Within r²SCAN, Cs2CoS2F (P-3m1) (+2.25% uniaxial strain along [0001], other dimensions held) is found to have a calculated bandgap energy of 1.3 eV. Experimentally, unstrained BaTiO3 (P4mm) has a refractive index of 2.365 (at 546 nm). rhombohedral BaTiO3 (R3m) (-0.8% uniaxial strain along [1-100]) was studied in HSE06+BSE, where its Eb^exc of the direct-exciton ground state equals 0.410 eV, its optical gap (lowest bright exciton) equals 3.658 eV and its BSE refractive index at 589 nm equals 2.453. tetragonal Ir3Zn intermetallic (P4/mmm, tetragonal) was studied in HSE06, where its B0 equals 280 GPa. Within HSE06, orthorhombic calcium vanadium oxide (Ca2VO3) (Immm, orthorhombic) is found to have a maximum first-shell O–neighbour separation r_max of 2.405 Å.